Simulation summary

According to r2SCAN, a neutral Ca-site vacancy (V<sub>Ca</sub>) (7-fold site) in Ca<sub>5</sub>Bi<sub>3</sub>O<sub>12</sub> in No. 189 (40-atom supercell, elemental reference states) has a formation enthalpy of 6.28 eV.

According to r2SCAN-L, substitutional Al on the Sn site (Al<sub>Sn</sub>) (4-fold site) in BaIr<sub>2</sub>Sn<sub>2</sub> in No. 67 (sublattice concentration 1/12) has a near-Fermi-level density of states (DOS, window half-width ≈ 0.4 eV) of 0.561 states/eV per atom.

According to SOGGA, a (100)-oriented surface of Co<sub>4</sub>Ni<sub>5</sub> in No. 139 (thickness t = 3.7 Å) has an electron work function of 4.50 eV.

At the HSE06 level, a sheet of LiCrBr4 in P2/m (3 layers) shows an ionisation energy of 7.32 eV.